Crystal, System, Theory, Remark, Result
interstitial O atom in the vicinity of the a-HfO2/a-In2O3 interface, "in amorphous HfO2, 2.5 Å away from interface 1, relaxed coordination 2 × Hf + 1 × O in charge state +2 and 3 × Hf in charge state -2", hybrid DFT (HSE06), one site in one model; the defect moves or rebonds away from this site, "total spin moment in charge state -1 1 μ_B; minimum bond length at the O atom (O–Hf bond), charge state -1 1.938 Å; IAO partial charge on O (charge state -1) -0.74 e; largest Hirshfeld atomic magnetic moment, on O, in charge state -1 0.61 μ_B"
interstitial O near the interface of HfO2 on Ge(001), "0.5 Å into the Ge from interface 1, the upper (001) face of Ge against HfO2, bonded to 2 Ge at charge +2, bonded to 1 Ge + 1 Hf at charge -2", hybrid DFT (HSE06), one site in one model, "total spin moment in charge state +1 1 μ_B; minimum bond length at the O atom (O–Ge bond), charge state +1 1.747 Å; IAO partial charge on O (charge state +1) -0.79 e; largest Hirshfeld atomic magnetic moment, on Ge, in charge state +1 0.41 μ_B"
an O vacancy near the interface of ZrO2/SiO2 on Si(001), "2.3 Å into the amorphous SiO2 from interface 3, the second interface of SiO2 with ZrO2, at a site bonded to 2 Si", hybrid DFT (HSE06), one site in one model, "total spin moment in charge state +1 1 μ_B; minimum Si–Si distance across the vacancy (q = +1) 5.17 Å; largest Hirshfeld atomic magnetic moment, on Si, in charge state +1 0.69 μ_B"
one P atom on free-standing monolayer h-BN with a four-atom hole (one N and its three neighbours) whose 6 rim atoms are replaced by O, at the transition state for passing through, RPBE-D3(0) on r²SCAN+rVV10 geometries, -, total magnetic moment 1 μ_B
substitutional Al on the Si site near the interface of SiO2 on the polar faces of Al0.25Ga0.75N, "1.7 Å deep in a-SiO2 beyond interface no. 1 (metal-polar Al0.25Ga0.75N(0001)), site bound to 4 O", hybrid DFT (HSE06), one site in one model, "total spin moment in charge state -1 0.00 μ_B; minimum bond length at the Al atom (Al–O bond), charge state -1 1.723 Å; IAO partial charge on Al (charge state -1) 1.35 e"
Si vacancy with added 2 H near the interface of nitrided SiO2 on 4H-SiC(11-20), "interface 1, 2.2 Å inside the 4H-SiC", hybrid DFT (HSE06), one site in one model; the defect moves or rebonds away from this site, total spin moment in charge state +2 0.00 μ_B
H interstitial near the o-HfO2(100)/a-Al2O3 interface, "site 6.3 Å deep in the orthorhombic HfO2 from interface 2, bound to 1 O (charge +1) or to 2 Hf (charge -1)", hybrid DFT (HSE06), "one site in one model; the H stays a proton, with its electrons on the stack's own atoms", "total spin moment in charge state 0 1 μ_B; minimum bond length at the H atom (H–O bond), charge state 0 1.047 Å; IAO partial charge on H (charge state 0) 0.25 e; largest Hirshfeld atomic magnetic moment, on Hf, in charge state 0 0.21 μ_B"
In vacancy near the interface of pseudomorphic In0.5Ga0.5As on InP(001), "distance into InP from interface 1: 0.8 Å, first coordination shell of 2 As and 2 P", hybrid DFT (HSE06), one site in one model, total spin moment in charge state -3 0.00 μ_B; minimum As–As distance across the vacancy (q = -3) 3.61 Å